{"formula": "hydroxylated monoclinic HfO2(-111), with 2.3 terminal OH and 2.3 bridging OH per nm²", "case": "reaction O-H* + AlEt3 → O-AlEt2* + C2H6 (first ligand exchange), 1.31 nm² cell", "xc": "rev-vdW-DF2//r2SCAN+rVV10", "remark": "not checked against measurements; includes a rearrangement after desorption; other bonds change too", "desorption energy of the volatile product [eV]": -0.49}
{"formula": "Mo(110) (clean surface)", "case": "reaction Hf(MeCp)2Me(OMe) → Hf(MeCp)2Me* + OMe* (Hf(MeCp)2Me(OMe) = methoxo(methyl)bis(methylcyclopentadienyl)hafnium), 1.12 nm² surface unit cell, gas-phase pressure of 10 Pa", "xc": "transition-state theory on optB88-vdW//r2SCAN+rVV10", "remark": "r2SCAN+rVV10 missed its lab check on sticking probabilities; a higher saddle may lie on the way; crowded by its periodic images; other bonds change too", "log10 of the backward rate constant (s⁻¹) at 250 °C": 3.5}
{"formula": "amorphous InGaZnO4 (a-InGaZnO4)", "case": "O atom (neighbours Ga at 1.86 Å (which has 3 O), In at 2.18 Å (5 O), In at 2.19 Å (5 O); 3.08 Å from the defect) at an O vacancy (charge +1; the missing O was bonded to 1 In, 1 Ga and 1 Zn; nearest metals Ga at 1.7 Å, Zn at 2.1 Å, In at 2.4 Å, Zn at 3.0 Å and Ga at 3.5 Å)", "xc": "LAK on r2SCAN geometries", "remark": "not checked against measurements; a learned potential made the glass; this form is never the stable one in HSE06", "isotropic hyperfine interaction constant of the ¹⁷O nucleus [MHz]": -57.1, "principal ¹⁷O hyperfine coupling constant of smallest magnitude [MHz]": -46.0, "¹⁷O hyperfine principal value (intermediate in magnitude) [MHz]": -46.4, "¹⁷O hyperfine tensor eigenvalue of greatest magnitude [MHz]": -79.1}
{"formula": "OH-terminated amorphous SiO2 (4.1 OH nm⁻²)", "case": "F atom (bonded to Si) of intact adsorbed SiF2, 0.69 nm⁻² coverage", "xc": "r2SCAN+rVV10", "remark": "one small patch, and a learned potential made the glass; the surface is metastable, as it has a lower form; at best metastable, as a reacted form is lower", "F–Si bond length [Å]": 1.63, "height along the surface normal, measured from the adsorbate-free slab's topmost heavy atom [Å]": 1.4}
{"formula": "thermal ALD of ruthenium on (0001)-oriented ruthenium by sequential exposure to Ru(dmpd)2 and CH3CH(CH3)OH", "case": "doses: 10 Pa for 2 s then 100 Pa for 10 s, with 5 s purges, dmpd: 2,4-dimethylpentadienyl", "xc": "a mean-field microkinetic model on RPBE//rev-vdW-DF2 (worse than guessing on published processes)", "remark": "this model missed its lab check; the model has no sink for the precursor's carbon, so any that stays limits growth; no growth of Ru; that may be false, as this functional puts deposition too far uphill", "net number of Ru atoms deposited per unit area per cycle at 100 °C [atoms/nm²]": 0.00, "net number of Ru atoms deposited per unit area per cycle at 200 °C [atoms/nm²]": 0.00, "net number of Ru atoms deposited per unit area per cycle at 300 °C [atoms/nm²]": 0.00, "net number of Ru atoms deposited per unit area per cycle at 400 °C [atoms/nm²]": 0.00}
{"formula": "Al(N(CH3)2)(Me-amd) adsorbed on Al/Ir-terminated IrAl(110)", "case": "Me-amd: N,N'-dimethylacetamidinate", "xc": "rev-vdW-DF2", "remark": "this method missed its lab check", "E_f (vs. Al(s), CH4(g), NH3(g), H2(g)) [eV]": 2.24}
{"formula": "diamond cubic elemental silicon", "case": "point defect In_Si, defect charge of -1", "xc": "HSE06 (partly with r2SCAN force constants) + T-matrix", "remark": "not checked against measurements", "frequency of resonant phonon scattering [THz]": 2.4}
{"formula": "ScCu2", "sg": "I4/mmm", "case": "(001) top surface, current along [100], single crystal with fully diffuse surfaces", "xc": "r2SCAN + a Boltzmann size-effect model", "remark": "not checked against measurements; its bulk resistivity comes from a calculation that missed its lab check", "ρ(295 K) of a square wire, w = h = 5 nm [μΩ-cm]": 30.1, "ρ(295 K) of a square wire, w = h = 10 nm [μΩ-cm]": 21.0, "ρ(295 K) of a square wire, w = h = 20 nm [μΩ-cm]": 16.3}
{"formula": "beta-trisilicon tetranitride", "case": "point defect Sb_N, 3-fold Si-coordinated N site, mean distance 1.74 Å, total magnetic moment 1 μB for q = -1 and 0 μB for q = -2, metastable configuration for q = -2", "xc": "r2SCAN + one-dimensional multiphonon theory with HSE06 coupling", "remark": "it has rearranged away from the named sites; one charge is never the lowest (negative U); from an extrapolated curve; other routes probably dominate; such values missed their lab check badly, and real capture can be far faster", "direct multiphonon hole capture cross-section at 300 K, charge state -2 [cm²]": 2.3e-21}
{"formula": "ordered Sc0.125Al0.875N", "sg": "#8", "case": "point defect Mg_Al, ordered alloy, Wyckoff position 2a, coordinated by 4 N at an average distance of 1.91 Å", "xc": "HSE", "remark": "not checked against measurements", "zero-phonon transition energy for electron capture by the q = 0 defect [eV]": 4.59, "reorganisation energy λ for electron capture by a centre of charge 0 [eV]": 0.72, "average phonon energy for electron capture in charge state 0 [meV]": 72, "Huang–Rhys factor S (lower bound, electron capture, q = 0)": 9.9, "classical NMP barrier (e⁻ capture, initial charge state 0) [eV]": 5.21, "emission maximum assuming radiative electron capture by a center of charge 0 [eV]": 3.87}
{"formula": "monoclinic zirconium oxide", "sg": "#14", "case": "(Sc_Zr + H_i) complex, charge 0, C1 symmetry, atom: the defect's H, with 1 O and 1 Sc as neighbours", "xc": "r²SCAN", "∠O–H–Sc [degrees]": 73, "H···O distance to the nearest acceptor that the O–H bond points toward [Å]": 1.84, "donor–acceptor distance d(O···O) for the closest acceptor faced by O–H [Å]": 2.62, "O–H···O bond angle for the closest acceptor that O–H points towards [degrees]": 134}
{"formula": "adsorbate-free Cu(111)", "case": "one impact of a neutral 5 eV H atom, incident along the normal, on a line that passes 0.71 Å from Cu at the top and 1.90 Å from Cu at the top, slab at 0 K, at the moment of the greatest force on the projectile", "xc": "RPBE on r2SCAN geometries", "remark": "not checked against measurements; one trajectory, not a mean; leaves out the loss to the electrons, which may be larger", "potential energy change ΔE_pot from the resting slab and far-off projectile [eV]": 2.01}
{"formula": "α-Al2O3", "sg": "R-3c", "case": "C on O's site next to N on O's site, charge +1, spin 1, about C1 symmetry, nucleus: Al with 5 O at 1.85 to 2.02 Å and 1 N at 2.05 Å, 2.71 Å from the atom with the most spin", "xc": "r2SCAN on HSE06 geometries", "remark": "the ground state is unsure", "aluminum-27 nuclear quadrupole coupling eQV_zz/h [MHz]": 4.11, "atomic spin population (Voronoi partitioning) [electrons]": 0.024}
{"formula": "2H-tungsten(IV) selenide", "sg": "#194", "case": "point defect Bi_W", "xc": "HSE", "remark": "spin-orbit coupling matters here, and is left out; a charge may not be stable; a lower state may be missing; this method missed its lab check", "double acceptor level (2−/−) above Ev [eV]": 1.25, "double acceptor level (2−/−) below Ec [eV]": 0.27}
{"formula": "amorphous Ga2O3 (a-Ga2O3)", "case": "metal atom (of those within 4 Å) whose 1s level changes most at interstitial H (charge +1)", "xc": "r2SCAN ΔSCF", "remark": "not checked against measurements; a learned potential made the glass; without the cell's charged background, about 0.2 eV higher per unit of positive charge; some sites include a lasting rearrangement of the glass", "Ga 2p binding energy minus its mean value in the defect-free film (averaged over 16 Ga sites) [eV]": 0.26, "ΔEB(Ga 2p) relative to the Ga average in the defect-free film (minimum of 16 Ga sites) [eV]": -0.46, "Ga 2p binding energy minus its mean over Ga atoms in the defect-free film, highest of 16 sites where the atom in question is Ga [eV]": 0.73, "average Ga 2p binding energy shift of the 5 Ga atoms coordinated by 4 O, with respect to the Ga average in the defect-free film [eV]": 0.48, "average Ga 2p binding energy shift of the 10 Ga atoms coordinated by 5 O, with respect to the Ga average in the defect-free film [eV]": 0.23}
{"formula": "Sc adatom on Al-terminated L12 Al3Sc(110)", "case": "bulk-terminated, minimum-surface-energy termination", "xc": "PBEsol + transition-state theory with r2SCAN vibrations", "remark": "the same calculation in r2SCAN missed its lab check on pure metals' adatoms; its lowest form is Sc on Al's site plus Al adatom", "log10[Dd (cm²/s)] across [001] at T = 300 °C": -10.3, "log10(δD_s / cm³ s⁻¹) at 100 °C across [001], stoichiometric crystal": -32.7, "log10(δD_s / cm³ s⁻¹) at 300 °C across [001], stoichiometric crystal": -24.5, "log10(δD_s / cm³ s⁻¹) at 400 °C across [001], stoichiometric crystal": -22.2}
{"formula": "splitting of a free SnClBr3 molecule into neutral SnClBr2 and Br fragments", "xc": "ωB97M-V//ωB97X-D3(BJ)", "remark": "not checked against measurements", "energy required to break the bond at T = 0 K [eV]": 2.90}
{"formula": "zinc-blende AlAs", "sg": "F-43m", "case": "O on As's site, charge -1, O relaxed off the site, no free-carrier scattering, 1e20 defects/cm³, 300 K, relaxation-time approximation", "xc": "PBEsol (partly with r2SCAN force constants) + T-matrix and Boltzmann transport", "remark": "the same calculation in r2SCAN missed its lab check on dopants that give free carriers; the defect's scattering is probably a little low", "phonon frequency at 50% cumulative lattice thermal conductivity [THz]": 1.4, "phonon mean-free-path threshold below which 50% of heat conduction occurs [nm]": 380}
{"formula": "Ti substitutionals on Si sites at the (011) TB in C54 TiSi2", "case": "0.88 solutes/nm², a < b < c setting", "xc": "r²SCAN", "remark": "not checked against measurements", "segregation energy at the most favorable site relative to the corresponding bulk TiSi2 site, negative if segregating [eV]": -0.08}
{"formula": "substitutional B at the Ti site 3.8 Å below the Si/Ti-terminated Ti5Si3(0001) surface", "case": "relaxed B position: off-site", "xc": "rev-vdW-DF2", "remark": "this method missed its lab check on pure metals", "substitution energy of B for Ti (B referenced to gas-phase BH3 minus 3/2 H2, Ti to solid Ti) [eV]": 1.85}
{"formula": "reaction Al(iPr-amd)* → Al* + iPr-amd* on Al/Ni-terminated NiAl(110)", "case": "iPr-amd: N,N'-diisopropylacetamidinate", "xc": "harmonic transition-state theory on optB88-vdW//rev-vdW-DF2", "remark": "the same calculation in rev-vdW-DF2 missed its lab check on barriers", "log10 k_fwd (s⁻¹) at 200 °C": -10.1, "log10 k_fwd (s⁻¹) at 300 °C": -6.4, "log10 k_fwd (s⁻¹) at 400 °C": -3.7, "log10 of the site-normalized backward rate constant in s⁻¹ at unit coverages, 300 °C": 5.7}
{"formula": "ligand dissociation AlH2(acac)* → acac* + AlH2* on the (111) facet of Ir", "case": "acac: acetylacetonate", "xc": "harmonic transition-state theory on optB88-vdW//rev-vdW-DF2", "remark": "the same calculation in rev-vdW-DF2 missed its lab check on barriers; the path may rise further; the barrier may be far too high, as the path may not begin at the reactant's lowest pose; only an estimate, as no saddle converged", "log10 of the reactive sticking probability at 300 °C": -4.5}
{"formula": "the aqueous cleavage of the In-O bond of In(OH)2(H2O)-OIn(OH)2(H2O) (a cluster model of In2O3) by H2O2 (keeping its O-O bond)", "case": "3 further explicit waters, etchant at 1 mol/L, a path on which the metal first binds the new group", "xc": "ωB97M-V/SMD//B3LYP-D4", "remark": "this method missed its lab check; includes the metal's uptake of water; the metal may hold too few waters; forms with a further bridge, which can be much lower, were left out", "electronic energy of the reactant complex relative to the isolated reactants [kJ/mol]": -103.3, "electronic energy of TS1 (In–O bond formation) relative to the isolated reactants [kJ/mol]": -89.1, "Eel(INT1, bond intact, new non-water group on the metal) − Eel(separated reactants) [kJ/mol]": -108.5, "Eel(TS2, 2 H transfers) − Eel(separated reactants) [kJ/mol]": -73.9, "electronic energy change from separated reactants to the second intermediate, in which the metal has gained a ligand other than water and the bond is still intact [kJ/mol]": -112.8, "electronic energy of the third saddle point (In-O breaking) relative to the separated-reactant limit [kJ/mol]": -65.0}
{"formula": "amorphous gallium zinc oxide with an atomic Ga:Zn ratio of 1:1", "case": "O atom (bonded to 2 Ga and 1 Zn; 2.76 Å from the defect) at interstitial H (charge -1; as H on metal; nearest metals Zn at 1.7 Å, Zn at 1.9 Å, Ga at 2.4 Å, Ga at 3.2 Å and Zn at 3.3 Å)", "xc": "HSE06 on r2SCAN geometries", "remark": "such values missed their lab check; a learned potential made the glass; usually not the lowest form at this charge", "¹⁷O quadrupolar coupling constant C_Q [MHz]": 5.12}